{"compound": "GeAsSe", "system": "neutral Ge-on-As antisite in a sheet, simulation box of 24 atoms", "method": "rSCAN", "remark": "doubtful", "ionization potential [eV]": 5.63}
{"compound": "vanadium dioxide(R)", "system": "(100)-oriented surface, 6.8 Å thick", "method": "DFT (LDA)", "surface energy [J/m2]": 1.09}
{"compound": "(10-10) wurtzite gallium phosphide surface", "space_group": "P6_3mc, No. 186", "system": "13.5 Å thick", "method": "PBE+D3(BJ)", "electron affinity [eV]": 3.86, "experimental value": "GaP (F-43m): electron affinity 4 eV (300 K)"}
{"compound": "Hf2CoAuSn2", "space_group": "R3m", "method": "MACE-MPA-0 (machine-learned potential)", "formation energy [eV/atom]": -0.47}